Computed values

When an ordered monolayer of the alcohol C8H18O (R-OH → RO* + ½ H2, R = octyl) on pristine (111) facet of Ni (4.81 molecules per square nanometre, with 1 in the computational cell) is calculated with r²SCAN+rVV10 on rev-vdW-DF2 geometries (remark: not checked against measurements; uncertain by about 0.2 μB), the change in the ferromagnetic slab's spin moment on coating is -0.4 μB per molecule.